First-principles data

Fe₆BSi₂ [No. 189] was studied in PBEsol, where its C13 equals 167.2 GPa, its C33 equals 251.1 GPa, its C44 equals 148.7 GPa, its highest spin moment of any atom equals 2.169 μB, its Poisson's ratio νH in the Hill approximation equals 0.302 and its polycrystalline longitudinal elastic wave velocity vl equals 6.989 km s⁻¹.
V₅ReFe₄ [No. 123] was studied in rVV10, where its C13 equals 160.8 GPa, its C33 equals 304.6 GPa, its C44 equals 81.28 GPa, its highest spin moment of any atom equals 1.103 μB, its Poisson's ratio νH in the Hill approximation equals 0.334 and its polycrystalline longitudinal elastic wave velocity vl equals 6.077 km s⁻¹.
Within PBEsol, HfTiAg [No. 107] is found to have a C13 of 109.2 GPa, a C33 of 157.2 GPa, a C44 of 77.02 GPa, a Poisson's ratio νH in the Hill approximation of 0.315, a polycrystalline longitudinal elastic wave velocity vl of 4.383 km s⁻¹ and a transverse wave speed cT in a polycrystalline solid of 2.279 km s⁻¹.
AsSeF [No. 186] was studied in WC, where its C13 equals 17.95 GPa, its C33 equals 26.44 GPa, its C44 equals 8.00 GPa and its Poisson's ratio νH in the Hill approximation equals 0.278.